{"compound": "MgPd3Au2", "space_group": "Cmmm", "system": "197Au Mössbauer spectrum", "method": "r2SCAN meta-GGA", "quadrupole splitting ΔEQ of Au [mm/s]": -0.72, "principal EFG component Vzz at the Au site [×10²¹ V/m²]": -6.62, "Au-site field-gradient asymmetry parameter": 0.35}